First-principles data

- monoclinic hafnia in P21/c, W–Si complex (W_Hf–Si_Hf), charge +1, C1 symmetry: PBEsol at r2SCAN's lattice ⟨d(Si–O)⟩ over 3 O neighbors of the defect Si 1.676 Å